Computed values

| compound | space group | functional | share of the positive part of the expansion at 300 K that modes with a negative Grüneisen parameter cancel, by r2SCAN [%] |
|---|---|---|---|
| CdSb2O6 | P-31m | DFT-r2SCAN | 0.00 |